Within r2SCAN+rVV10, the Bi2S3(0001) surface (R-3m) (top layer S, then Bi) is found to have a γ_surf of 0.14 J/m².
Within r²SCAN, the IrPdB(210) surface (Fdd2) (top layer Ir2B2, then Pd) is found to have a γ_surf of 2.18 J/m².
Within r2SCAN+U, the (11-1) surface of MnTaO4 (P2/c) (ending in O over O, O and MnTa) is found to have a γ_surf of 0.81 J/m².
the C10H8CoN8O2(100) surface (P-1) (top layer a half-occupied layer of O2H2, then a half-occupied layer of H, CNH2 (out of C2N2H2), a half-occupied layer of C, H, CN (out of C2N2H2), a half-occupied layer of H, H, a half-occupied layer of O2H2 and N) was studied in r2SCAN+rVV10, where its γ_surf equals 0.28 J/m².